- Cu<sub>3</sub>Al (Pmmn), unsupported Ø 0.49 nm nanowire with [010] axial orientation, made, repeat unit Al<sub>2</sub>Cu<sub>6</sub> (8 atoms), axes chosen so that a is shorter than b: DFT-r2SCAN (remark: this method missed its lab check on elements' work functions; magnetic here, unlike the bulk, perhaps spuriously) electron work function 4.27 eV